DFT results

crystal & symmetry & theory & formation energy [eV/atom] \\
\hline
V5InC2 & Immm & r²SCAN & -0.4 \\